Computed values

| Formula | System | Method | Remark | Result |
|---|---|---|---|---|
| a free-standing (010) film of 6 cation layers cut from polar orthorhombic (Pca21) ZrO2 | polar axis c, 2×1 cell, bare, doped with 2 La for Zr and 1 O vacancy per 54 Å² cell, dopants in the outermost cation layer | r²SCAN on r²SCAN+rVV10 geometries | not checked against measurements; includes a lasting rearrangement of the host | dopant solution energy (source: hexagonal La2O3, sink: monoclinic ZrO2) -0.567 eV per La; vacuum-level offset of the doped film minus that of the undoped film (dopant-side face relative to the opposite face) -2.06 eV |
| free-standing (101) slab of tetragonal (P42/nmc) Hf0.5Zr0.5O2 with 6 cation layers | indexed on a 3.6 × 3.6 × 5.2 Å cell, Hf and Zr in alternate planes, 1×2 cell, bare, doped with 2 La for Hf and 1 O vacancy per 90 Å² cell, dopants in the middle layers | one-shot HSE06 on r²SCAN+rVV10 orbitals and geometries | not checked against measurements; the doped film is only metastable | dopant solution energy (source: hexagonal La2O3, sink: monoclinic HfO2) 0.008 eV per La |